Mo on W's site in free-standing monolayer WSe2 (2H) under 2% biaxial compression | hybrid DFT (HSE06) (remark: such values missed their lab check) | charge-state transition level (0/1−) referenced to the VBM: 2.39 eV | charge-state transition level (0/1−) under the CBM: -0.24 eV | Fermi-level position of the 0/-1 charge-state transition, with the vacuum level as zero: -3.01 eV
hexagonal lanthanum oxide, Cu substituting for La | r²SCAN with HSE06 band edges (remark: less sure for a partly filled d or f shell; r2SCAN misplaces the host's 4f levels; a charge may not be stable; a lower state may be missing; an unsure finite-size correction; the host's gap may be too narrow; this method missed its lab check) | charge-state transition level (2−/4−) referenced to the VBM: 5.01 eV | charge-state transition level (2−/4−) under the CBM: 0.28 eV
Si (silicon), Pt at a substitutional site adjacent to C in an interstitial position, total spin moment of 0 μB in the 0 charge state and 1 μB in the -1 charge state, with a metastable structure in the -1 charge state | HISS (remark: the same atoms are lower as another defect; the spin is unsure; this method missed its lab check) | charge-state transition level (0/1−) referenced to the VBM: 0.93 eV | charge-state transition level (0/1−) under the CBM: 0.49 eV
zinc blende silicon carbide, Al substituting for Si, spin state with total moment 1 μB for defect charge 0 and 0 μB for defect charge -1 | DD-r²SCAN | charge-state transition level (0/1−) referenced to the VBM: 0.32 eV | charge-state transition level (0/1−) under the CBM: 2.28 eV [measured: SiC (3C, F-43m): defect level above the valence band = 254 meV (for Al, acceptor, cubic site, photoluminescence); SiC (cubic, zincblende, F-43m): defect level above the valence band = 275 meV (for Al, acceptor, activation energy)]
CdMg3Te4 in P-43m, Rh substituting for Mg, ordered alloy | r²SCAN+rVV10 with HSE06 band edges (remark: spin-orbit coupling matters here, and is left out; less sure for a partly filled d or f shell; a charge may not be stable; the host's gap may be too narrow) | charge-state transition level (2+/1+) referenced to the VBM: 0.18 eV | charge-state transition level (2+/1+) under the CBM: 2.57 eV
Al7BN8 in Cm, Au substituting for Al, ordered alloy, Wyckoff position 4b, coordinated by 4 N at an average distance of 1.90 Å | hybrid DFT (HSE06) (remark: spin-orbit coupling matters here, and is left out; less sure for a partly filled d or f shell; the host's gap may be too narrow) | charge-state transition level (1+/0) referenced to the VBM: 1.38 eV | charge-state transition level (1+/0) under the CBM: 3.66 eV
ferroelectric LiNbO3 in R3c, interstitial Pd | DD-RSH-CAM (remark: a lower state may be missing; less sure for a partly filled d or f shell; the guest may have taken a host atom's site; this method missed its lab check) | charge-state transition level (4+/2+) referenced to the VBM: 2.76 eV | charge-state transition level (4+/2+) under the CBM: 3.43 eV | charge-state transition level (2+/1+) referenced to the VBM: 4.24 eV | charge-state transition level (2+/1+) under the CBM: 1.96 eV | charge-state transition level (1+/0) referenced to the VBM: 4.77 eV | charge-state transition level (1+/0) under the CBM: 1.42 eV
GaN (gallium nitride), Be substituting for Ga adjacent to Be substituting for Ga, most stable configuration of each charge state | DD-r²SCAN (remark: the pair may not be bound; not checked against measurements) | charge-state transition level (1−/2−) referenced to the VBM: 1.50 eV | pressure dependence of the (-1/-2) level above E_V, d(E_T − E_V)/dP: -16 meV/GPa | pressure coefficient of E_C − ε(-1/-2): 53 meV/GPa